DFT results

r2SCAN meta-GGA predicts that Sr₃O₂(CN₂) in No. 164 has a mass density of 4.12 g cm⁻³, an E_compound − E_competing phases of 26 meV per atom and a cohesive energy per atom of 5.49 eV atom⁻¹. GGA-PBE gives HfTa₂Mo₂Re in No. 123 a mass density of 14.84 g cm⁻³, an E_compound − E_competing phases of 66 meV per atom, a cohesive energy per atom of 7.39 eV atom⁻¹ and a density of states at the Fermi energy of 0.77 per eV per atom. r2SCAN+rVV10 predicts that HfBBr in No. 160 has a mass density of 9.06 g cm⁻³, an E_compound − E_competing phases of 114 meV per atom, a cohesive energy per atom of 6.01 eV atom⁻¹ and a density of states at the Fermi energy of 0.19 per eV per atom. GGA-PBEsol gives LiPdH in No. 123 a mass density of 6.50 g cm⁻³ and a density of states at the Fermi energy of 0.18 per eV per atom.